Simulation summary

Calculations on the (001) surface of ReSTe (space group F-43m) (15.0 Å film) with DFT-PBEsol yield a work function φ of 4.76 eV.
With DFT (r2SCAN), we obtain for the (010) surface of YNiC2 (space group Amm2) (9.0 Å film) a work function φ of 4.23 eV.